Simulation summary

[r2SCAN+D3(BJ)] C2H3AgClN [P21/m], 6 GPa: unit cell dimension a = 3.447 Å, unit-cell parameter b = 5.617 Å, c lattice constant = 8.879 Å, density = 3.590 g/cm3, ⟨d_NN⟩ = 1.379 Å, shortest Cl–neighbor distance in the first coordination shell = 2.364 Å
[DFT-r2SCAN] Nb2HfO7 [Pa-3], 2 GPa: V/N = 18.5 Å^3/atom
[DFT-r2SCAN] Al4V4Nb3Ta [Pmm2]: longest Al–neighbour distance in the first coordination sphere = 3.040 Å
[DFT-r2SCAN] Zr2Sn [I4/mmm]: bulk resistivity × MFP, basal plane = 43.44 10⁻¹⁶ Ω m², ρλ along the c-axis = 21.33 10⁻¹⁶ Ω m²
[DFT-r2SCAN] CdY2ScN [P4/mmm]: V/N = 20.9 Å^3/atom
[WC] CaLi2Si [F-43m] (remark: doubtful: the gap is so narrow that the bands may be inverted): directional harmonic mean hole mass ⟨1/m_h*⟩⁻¹ = 0.620 m_0
[optB88-vdW] TaSnTiSe6 [P3m1] (remark: doubtful: it includes the strain energy of another functional's geometry): formation enthalpy = -0.73 eV per atom
[DFT-r2SCAN] PtNiBr6 [R-3] (remark: not the ground state; doubtful): directional harmonic mean hole mass ⟨1/m_h*⟩⁻¹ = 2.332 m_0